{"compound": "Li2SbNbO6", "space_group": "Amm2", "method": "PW91", "remark": "doubtful: it includes the strain energy of another functional's geometry", "ΔEf [eV per atom]": -1.8}
{"compound": "trigonal ZrSiC2", "space_group": "P3m1", "system": "N_{C} (site 2 of 6), 1/24 substitution", "method": "hybrid DFT (HSE06)", "theoretical maximum bandgap in the neighbourhood of the Fermi energy [eV]": 1.242, "theoretical electronic gap between occupied and empty levels [eV]": 0.000, "max. atomic spin moment ms [μB]": 0.058}
{"compound": "LiBi", "space_group": "P4/mmm", "system": "(110) surface, 18.8 Å film", "method": "DFT (PBEsol)", "average nearest-neighbor distance ⟨dNN⟩ [Å]": 3.093, "height difference between the highest and lowest nuclei in the film [Å]": 16.28, "closest atom–atom distance [Å]": 3.042}
{"compound": "monoclinic ordered Al0.875Ga0.125Te0.375Se0.375S0.25", "space_group": "Pm", "method": "DFT (r2SCAN)", "remark": "doubtful: it includes the strain energy of another functional's geometry", "ΔE_mix vs. Pm Ga8Te3Se3S2 and Pm Al8Te3Se3S2 [meV atom⁻¹]": -5.960}